Crystal & Symmetry & System & Method & Remark & Result \\
\hline
N on O's site in amorphous InGaZnO4 & - & at an O site originally bonded to In at 2.05 Å, In at 2.06 Å, In at 2.12 Å & DFT (r2SCAN) & a learned potential made the glass; not checked against measurements, and a related check on crystals missed; one site in one model & ΔE for filling V_O with ½N$_{2}$ (q = 0 → -1, E$_{F}$ = E$_{CBM}$, negative if favorable) 0.84 eV; ΔE for filling V_O with ½N$_{2}$ (q = +2 → -1, E$_{F}$ = E$_{CBM}$, negative if favorable) 1.27 eV \\
alpha-stannous oxide & P4/nmm, tetragonal & Ga at the Sn position (GaSn), in the growth that favours it most, with chemical potentials relative to the elements of -0.97 eV for Ga and 0 eV for Sn & r²SCAN+rVV10 with HSE06 band edges & an unsure finite-size correction; not checked against measurements & formation energy E$_{f}$ of the defect with charge -1 for a Fermi level at the top of the valence band 1.62 eV; midgap formation energy 1.49 eV \\
non-crystalline HfO$_{2}$ with 6.7 surface OH groups per square nanometer & - & reaction [CH3O3S]* + Hf(NMe2)4 → NMe2* + [CH3O3S]Hf(NMe2)3* (Hf(NMe2)4 = tetrakis(dimethylamido)hafnium) at a full inhibitor layer of methanesulfonic acid (bound by MeSO3H + OH* → CH3SO3* + H2O; 4.2 per nm²), 1.19 nm² cell & HSE06-D3(BJ)//r²SCAN+rVV10 & not checked against measurements; from a constrained structure, not a true saddle; one patch of a glass that a learned potential made; the constraint may raise the top & E$_{TS}$ − E(separated reactants) 1.01 eV; activation energy from the adsorbed state 1.95 eV \\
Yb substituting for Ga at the 180° domain wall on (10$\bar{1}$0) in wurtzite GaN & - & the zigzag inversion boundary IDB*, charge 0, one defect per 99 Å² of wall, wall moving held flat & HSE06 on r²SCAN+rVV10 geometries & not checked against measurements & migration barrier for the domain-wall step through the defect, easier direction 3.371 eV; domain-wall step barrier through the defect, harder direction 3.541 eV; overall barrier to wall passage through the defect, lower-barrier direction 3.530 eV; largest overall uphill energy for the domain wall to get past the defect, harder of the two directions 3.550 eV; DW migration barrier, defect-free, same wall area 3.425 eV \\
elemental silicon & - & substitutional In dopant (InSi), charge 0, spin 1/2, about Cs symmetry, nucleus: Si with 3 Si at 2.33 Å and 1 In at 2.60 Å, with the most spin & PBEsol on HSE06 geometries & the cell is far too small for this state; the isotropic part lacks core polarization & ²⁹Si isotropic hyperfine coupling constant -15.7 MHz; ²⁹Si anisotropic HFCC A$_{aniso}$ (A∥ = A$_{iso}$ + 2A_aniso) -11.8 MHz \\
amorphous phase of In-Ga-Zn-O with 4:1:1 cation stoichiometry & - & Ga atom (bonded to 4 O at 1.83 to 1.88 Å), defect-free, quenched sample 2 & HSE06 on r²SCAN geometries & such values missed their lab check; a learned potential made the glass & C_Q (e²qQ/h) of ⁷¹Ga 11.8 MHz \\
MeSO3H adsorbed on TiN(111), with a full layer of NH in the places of the next N & - & coverage 1.08 per nm², intact & r²SCAN+rVV10 & an idealized termination; at best metastable, as a reacted form is lower in r2SCAN+rVV10 & shortest O-H···N hydrogen bond length, from adsorbate H to acceptor N 1.69 Å; largest change in oxygen-hydrogen bond length on adsorption 0.060 Å; largest change in sulfur-oxygen bond length on adsorption -0.038 Å \\
reaction of AlCl₃ with CH₃OH to form Al(CH₃O)Cl₂ and HCl in the gas phase & - & - & collision-limit rate theory on ωB97M-V//ωB97X-D3(BJ) & this method missed its lab check on rates; no saddle was found, and the real rate may be far lower; the pair may be trapped as a complex & common logarithm of an upper bound on the high-pressure-limit reaction probability per collision at 100 °C -2.1; common logarithm of an upper bound on the high-pressure-limit reaction probability per collision at 200 °C -1.8; common logarithm of an upper bound on the high-pressure-limit reaction probability per collision at 300 °C -1.5; common logarithm of an upper bound on the high-pressure-limit reaction probability per collision at 400 °C -1.4 \\
dissociation of adsorbed CCN into adsorbed C2 and N on Ir(211) & - & - & rev-vdW-DF2 & this method missed its lab check & transition-state energy relative to the adsorbed reactant 1.49 eV \\
ordered Ge$_{0.25}$Si$_{0.75}$ & P$\bar{4}$m2, tetragonal & Ta at the Ge position (TaGe), an ordered alloy & hybrid DFT (HSE06) & - & shortest Ta–Si separation, defect charge +1 2.46 Å; Ta dopant offset from the lattice site at q = +1 0.84 Å; shortest Ta–Si separation, defect charge 0 2.50 Å; Ta dopant offset from the lattice site at q = 0 0.07 Å \\
gas-phase EI fragmentation TaH$_{2}$F + e⁻ → [TaHF]⁺ + H + 2e⁻ & - & - & CCSD(T)//ωB97X-D3(BJ) & not checked against measurements & thermochemical threshold at 0 K 10.86 eV \\
gallium(III) arsenide & - & N at an interstitial site ($\mathrm{N_{i}}$), charge 0, spin 1/2, about C2v symmetry, nucleus: Ga with 4 As at 2.43 to 2.45 Å, 5.8 Å from the atom with the most spin, mean of 4 alike & r²SCAN on HSE06 geometries & - & local spin population from Voronoi analysis 0.009 electrons \\